Simulation summary

We ran vdW-DF-cx on fcc Ni and found that its density of states within about 0.2 eV of the Fermi level is 1.700 states/eV per atom, its mean Fermi velocity is 2.815 10⁵ m/s, its spin polarisation near the Fermi level is -80.02 % and its largest spin moment on one atom is 0.620 μB. In the lab, it shows an ordered moment of 0.6 μB (fcc, for Ni, 0 K, neutron diffraction).